{"compound": "hexagonal GaN", "system": "Tc atom occupying a Ga lattice site, charge +2, spin 1, about C3v symmetry, nucleus: N with 1 Tc at 1.90 Å and 3 Ga at 2.02 to 2.04 Å, 1.9 Å from the atom with the most spin, mean of 3 alike", "method": "DFT-HSE06", "¹⁴N Fermi contact hyperfine constant [MHz]": -1.31, "¹⁴N anisotropic hyperfine constant b (A∥ = a + 2b) [MHz]": -1.49, "CQ(¹⁴N) [MHz]": 0.61, "η": 0.36, "Voronoi spin population of the atom [electrons]": 0.073, "local p-channel spin population (PAW-sphere projection) [electrons]": 0.030}
{"compound": "amorphous phase of GeSe₂", "system": "reaction Ge-Se + H2 → Ge-H + H-Se of one molecule with one Ge-Se bond, initial state with the molecule next to one 2.56 Å bond chosen for a low-lying TS, where the attacked Ge has 2 Se neighbors and the leaving Se has 2 Ge, at 111° to that bond", "method": "r2SCAN+rVV10", "remark": "a learned potential made the glass", "partial charge of the attacked germanium from Bader analysis [e]": 0.73, "Bader charge of the leaving selenium [e]": -0.55, "Bader charge on the attacking H atom of the molecule [e]": -0.04, "net Bader charge on the transferring H [e]": 0.00}
{"compound": "HfZrO₄ (hafnium zirconate)", "space_group": "Pc", "system": "(La_Hf + W_Hf) complex, polar orthorhombic phase, Hf and Zr in alternate (001) planes, charge -1, spin 1, about C1 symmetry, nucleus: Zr with 7 O at 2.01 to 2.34 Å, 3.44 Å from the atom with the most spin", "method": "DFT-HSE06", "remark": "hardly checked against measurements for such a metal; the isotropic part is numerically unsure by about 3 MHz; the isotropic part lacks core polarization", "⁹¹Zr Fermi contact term A_iso [MHz]": -4.99}
{"compound": "zinc-blende SiGe", "space_group": "F4̄3m", "system": "Coᵢ, an ordered alloy, charge +1, spin 1, about Td symmetry, nucleus: Si with 4 Ge at 2.40 Å, 4.61 Å from the atom with the most spin, mean of 12 alike", "method": "PBEsol on HSE06 geometries", "Voronoi spin population of the atom [electrons]": 0.013}
{"compound": "amorphous oxide with a metal composition of In:Ga:Zn = 5:1:3", "system": "O atom (bonded to 3 In and 1 Ga; 3.12 Å from the defect) at an O vacancy with one H 2.5 Å away (charge -1; as H on metal; the missing O was bonded to 3 In and 1 Zn; the metals nearest to the vacant site are In at 1.6 Å, In at 1.8 Å, Zn at 2.7 Å, In at 2.7 Å and In at 3.3 Å)", "method": "LAK on r2SCAN geometries", "remark": "such values missed their lab check; a learned potential made the glass; metals trap two of the electrons, and in HSE06 such forms are almost never as stable as charge +1", "NQCC C_Q for ¹⁷O [MHz]": -1.65}
{"compound": "Al1 N2 Ti1", "space_group": "I4₁/amd", "system": "He diffusing interstitially, at the highest saddle for diffusion along [001], He next to 2 Al and 2 Ti and 3 N", "method": "DFT-r2SCAN", "remark": "rough, from a coarse k-mesh", "defect relaxation volume [Å3]": 7.2}
{"compound": "2H-tungsten(IV) sulfide", "system": "(N_S + V_S) complex, 2H polytype, at the measured lattice, charge -1, C1 symmetry, local vibrational mode: the 2nd highest of 4", "method": "DFT-PBEsol", "ω_harm [1/cm]": 602}
{"compound": "elementary step SiH₃N(CH₃)₂* → SiH₂N(CH₃)₂* + H* on the Si termination of Mo₃Si(110) at 8.9 nm⁻² Cl precoverage", "system": "1.35 nm² surface supercell", "method": "rev-vdW-DF2", "remark": "the layer rearranges into a higher form than its reference, and a lower one may exist", "transition-state Si–H bond length for the bond being broken [Å]": 2.44, "rigid-slab imaginary frequency at the first-order saddle point, given as a positive number [1/cm]": 516, "net adsorbate charge at the transition state from Bader analysis [e]": -0.23, "zero-point vibrational energy correction to the forward reaction barrier [eV]": -0.04}
{"compound": "aqueous cleavage of the Si-O bond of SiF-O at a bridgehead of the cage Si(OSiH2O)3SiH (a cluster model of SiO2) by HF with H3O⁺", "system": "1 M pre-complexed etchant, +3 explicit H2O, associative route", "method": "ωB97M-V/C-PCM//B3LYP-D4", "remark": "this method missed its lab check", "largest free energy barrier at 25 °C measured from the reactants or any preceding minimum [kJ mol⁻¹]": 88.5, "log₁₀(k_TST/s⁻¹) per bond (25 °C, [preassociated etchant] = 1 M)": -2.7}
{"compound": "β-Si₃N₄(0001) terminated with 6.0 OH and 6.0 NH per nm², at an adsorbed HCl coverage of 0.7 per nm²", "system": "surface unit cell of 1.50 nm²", "method": "r2SCAN+rVV10", "remark": "the starting surface has a lower form", "number of cleaved back bonds in the supercell": 0}
{"compound": "Bi3 Sb1 Te6", "space_group": "R3̄m", "system": "Ge_Te, ordered alloy, Wyckoff 6c, site NN: 3 Bi, d_avg = 3.07 Å", "method": "r2SCAN+rVV10 with HSE06 band edges", "remark": "this method missed its lab check on levels", "zero-phonon energy for hole capture at a centre of charge +3 [eV]": 0.49}
{"compound": "alpha-aluminium oxide", "system": "(Y_Al + Zr_Al) complex, charge -1, spin 1, about C1 symmetry, nucleus: O with 2 Al at 1.74 to 1.83 Å, 1 Zr at 2.10 Å and 1 Y at 2.21 Å, 2.1 Å from the atom with the most spin", "method": "PBEsol on HSE06 geometries", "a_iso(¹⁷O) [MHz]": 4.28, "electron–nuclear dipolar coupling constant T for ¹⁷O (A∥ = A_iso + 2T) [MHz]": 1.55, "¹⁷O quadrupole coupling constant [MHz]": -2.02, "Voronoi spin population of the atom [electrons]": 0.100}
{"compound": "monoclinic zirconium oxide", "space_group": "P2₁/c", "system": "(Hf_Zr + Y_Zr) complex, charge +1, spin 1, about C1 symmetry, nucleus: O with 2 Zr at 2.12 to 2.14 Å, 1 O at 2.26 Å and 1 Y at 2.26 Å, 2.65 Å from the atom with the most spin", "method": "DFT-HSE06", "local p-channel spin population (PAW-sphere projection) [electrons]": 0.408}
{"compound": "transition-state structure for S diffusing into Al₃Ti(110) (Al termination)", "system": "1.4 S·nm⁻², surface ⇄ 2.15–5 Å subsurface, most stable sites", "method": "rev-vdW-DF2", "remark": "the saddle leads to a state with a displaced host atom", "smaller of the two sulfur normal-mode frequencies transverse to the reaction path with the host immobilized [1/cm]": 257, "higher of the two S vibrational frequencies perpendicular to the path (host atoms fixed) [1/cm]": 371}
{"compound": "gas-phase ligand exchange Cu(acac)2 + Si2H6 → CuH(acac) + CH3C(O)CHC(CH3)OSiH2SiH3", "system": "acac: acetylacetonate", "method": "transition-state theory with Eckart tunneling on ωB97M-V//ωB97X-D3(BJ)", "remark": "not checked against measurements; a lower saddle may exist", "log10 of the high-pressure-limit rate constant (cm³ molecule⁻¹ s⁻¹) at 100 °C": -26.5, "log10 of the high-pressure-limit rate constant (cm³ molecule⁻¹ s⁻¹) at 200 °C": -24.1, "log10 of the high-pressure-limit rate constant (cm³ molecule⁻¹ s⁻¹) at 300 °C": -22.5, "log10 of the high-pressure-limit rate constant (cm³ molecule⁻¹ s⁻¹) at 400 °C": -21.3}
{"compound": "hydroxylated (001) face of anatase-phase TiO₂ bearing 4.7 terminal OH groups per square nanometer", "system": "C atom (in C4H13N2OTi; bonded to 3 H and N; one of 4 alike) of the adsorbed product of the step O-Ti(NMe2)3* + OH → O-Ti(NMe2)2(OH)* + NMe2 (earlier: Ti(NMe2)4 binds at O-H and loses NMe2 as HNMe2), surface coverage 0.78 nm⁻²", "method": "HSE06 ΔSCF on r2SCAN+rVV10 geometries", "remark": "its lab check passed, but had no case like this; the real surface's full reconstruction is left out; the product may have lower forms", "BE(C 1s) relative to E_vac of the surface prior to adsorption (single-line experimental calibration) [eV]": 290.53}